Computed values

r²SCAN run on trigonal V3WSi2C6 [No. 156], with the lattice vectors of Nb3WSi2C6 finished: density of states within about 0.4 eV of the Fermi level = 0.552 states/eV per atom
HISS run on tetragonal USbBi [No. 129], +3.6% isotropic strain within the (001) plane finished: density of states within about 0.4 eV of the Fermi level = 0.321 states/eV per atom, largest spin moment on one atom = 2.073 μB
GGA-PBEsol run on CrAu3 [I4/mmm] finished: density of states within about 0.4 eV of the Fermi level = 0.330 states/eV per atom, largest spin moment on one atom = 3.494 μB, orbital moment of the most magnetic element = -0.037 μB, shear modulus (Hill average) = 50.04 GPa, Young's modulus (Hill average) = 136.1 GPa, Poisson's ratio (Hill average) = 0.360
OFR2 run on orthorhombic CoPt6Fe5 [No. 65], P = 10 GPa finished: density of states within about 0.4 eV of the Fermi level = 0.680 states/eV per atom, spin polarisation near the Fermi level = -34.23 %, largest spin moment on one atom = 2.969 μB
GGA-PBEsol run on monoclinic Fe2PdPtTe8 [No. 12] finished: density of states within about 0.4 eV of the Fermi level = 0.723 states/eV per atom, spin polarisation near the Fermi level = -38.81 %, largest spin moment on one atom = 0.987 μB
r2SCAN-L run on tetragonal ScCu2O4 [No. 88] finished: density of states within about 0.4 eV of the Fermi level = 0.305 states/eV per atom, spin polarisation near the Fermi level = 66.20 %, largest spin moment on one atom = 0.287 μB
rev-vdW-DF2 run on monoclinic Bi8TeSe3O2 [No. 6] finished: density of states within about 0.4 eV of the Fermi level = 0.256 states/eV per atom
BLYP run on Fe3B [I-42m], +3% biaxial strain in the (001) plane finished: density of states within about 0.4 eV of the Fermi level = 0.871 states/eV per atom, spin polarisation near the Fermi level = -2.99 %, largest spin moment on one atom = 1.947 μB
r2SCAN+rVV10 run on trigonal IrCo2 [No. 164], +2.4% isotropic strain within the (0001) plane finished: density of states within about 0.4 eV of the Fermi level = 1.170 states/eV per atom, largest spin moment on one atom = 1.955 μB
TPSS run on monoclinic Sn6Ge7Pb3 [No. 6] finished: density of states within about 0.4 eV of the Fermi level = 0.205 states/eV per atom
GGA-PBEsol run on L12 CrPd3 [Pm-3m], -0.8% biaxial strain in the (001) plane finished: density of states within about 0.4 eV of the Fermi level = 1.145 states/eV per atom, largest spin moment on one atom = 2.994 μB, energy relative to the unstrained cell = 1.176 meV/atom, mean in-plane stress, positive in tension = -1.744 GPa
rVV10 run on trigonal Pb7SiC4 [No. 156] finished: density of states within about 0.4 eV of the Fermi level = 0.354 states/eV per atom
r2SCAN-L run on triclinic Nb2MoWS6Se2 [No. 1] finished: density of states within about 0.4 eV of the Fermi level = 0.458 states/eV per atom
GGA-PBEsol run on cubic BaRhSi [No. 198], -3% biaxial strain parallel to (110), zero out-of-plane strain finished: density of states within about 0.4 eV of the Fermi level = 0.698 states/eV per atom, energy relative to the unstrained cell = 23.19 meV/atom, mean in-plane stress, positive in tension = -5.428 GPa
vdW-DF-cx run on rhombohedral BaCa3Rh6Cu2 [No. 160] finished: density of states within about 0.4 eV of the Fermi level = 0.961 states/eV per atom
GGA-PBEsol run on trigonal WCrSi4C6 [No. 156], +1.6% isotropic strain within the (0001) plane finished: density of states within about 0.4 eV of the Fermi level = 0.255 states/eV per atom, spin polarisation near the Fermi level = 13.97 %, largest spin moment on one atom = 1.867 μB, energy relative to the unstrained cell = 8.305 meV/atom, mean in-plane stress, positive in tension = 7.693 GPa
r²SCAN run on monoclinic Sr2CaMgCu4Sb4 [No. 12], -0.5% isotropic strain within the (001) plane finished: density of states within about 0.4 eV of the Fermi level = 0.087 states/eV per atom, energy relative to the unstrained cell = 0.416 meV/atom, mean in-plane stress, positive in tension = -0.559 GPa
AM05 run on trigonal Ga4B2P5Sb [No. 156] finished: density of states within about 0.4 eV of the Fermi level = 0.120 states/eV per atom
r2SCAN+rVV10 run on orthorhombic Ti2NbCo8Al [No. 69], +2% isotropic strain within the (001) plane finished: density of states within about 0.4 eV of the Fermi level = 0.914 states/eV per atom
HISS run on monoclinic PtPdNiSi3 [No. 6] finished: density of states within about 0.4 eV of the Fermi level = 0.205 states/eV per atom
GFN1-xTB (tight binding) run on trigonal Ge3Si2C [No. 156], uniaxial [0001] strain of -1.5% finished: density of states within about 0.4 eV of the Fermi level = 0.200 states/eV per atom, energy relative to the unstrained cell = 2.206 meV/atom, uniaxial stress, positive in tension = -2.357 GPa
optB86b-vdW run on tetragonal Zr8Ru3Zn [No. 123] finished: density of states within about 0.4 eV of the Fermi level = 0.851 states/eV per atom
r²SCAN run on tetragonal Sc6AlGaO [No. 131] finished: density of states within about 0.4 eV of the Fermi level = 0.970 states/eV per atom, energy relative to the F-43m order = 0.092 meV/atom
HSE run on trigonal NiTi [No. 147], -2% isotropic strain within the (0001) plane finished: density of states within about 0.4 eV of the Fermi level = 0.669 states/eV per atom
SG4 run on tetragonal In8O8Te3S [No. 123], with the lattice vectors of Bi8O8Te3S finished: density of states within about 0.4 eV of the Fermi level = 0.262 states/eV per atom
GGA-PBEsol run on orthorhombic Mn5Co6Ge [No. 71], uniaxial [001] strain of -2% finished: density of states within about 0.4 eV of the Fermi level = 0.656 states/eV per atom, spin polarisation near the Fermi level = 74.86 %, largest spin moment on one atom = 2.774 μB, energy relative to the unstrained cell = 4.377 meV/atom, uniaxial stress, positive in tension = -6.271 GPa
r2SCAN+D3(BJ) run on trigonal PtTiNb2S8 [No. 156], P = 1.5 GPa finished: density of states within about 0.4 eV of the Fermi level = 0.356 states/eV per atom
r²SCAN run on Ti2CN [P-3m1], P-3m1 order with 33% unlike pairs finished: density of states within about 0.4 eV of the Fermi level = 0.302 states/eV per atom
r²SCAN run on orthorhombic TiWCo5IrAl4 [No. 47] finished: density of states within about 0.4 eV of the Fermi level = 0.326 states/eV per atom, spin polarisation near the Fermi level = 52.16 %, largest spin moment on one atom = 1.177 μB
GGA-PBEsol run on triclinic Co3RuNi4Si4 [No. 2], +2% isotropic strain within the (100) plane finished: density of states within about 0.4 eV of the Fermi level = 0.806 states/eV per atom, energy relative to the unstrained cell = 9.529 meV/atom, mean in-plane stress, positive in tension = 6.979 GPa
GGA-PBEsol run on rhombohedral Ag3Mn3VS8 [No. 166], -0.75% isotropic strain within the (0001) plane finished: density of states within about 0.4 eV of the Fermi level = 0.577 states/eV per atom, spin polarisation near the Fermi level = 14.82 %, largest spin moment on one atom = 3.046 μB, energy relative to the unstrained cell = 0.431 meV/atom, mean in-plane stress, positive in tension = -0.451 GPa
r2SCAN+D4 run on orthorhombic Ga6N3P2As [No. 25] finished: density of states within about 0.4 eV of the Fermi level = 0.057 states/eV per atom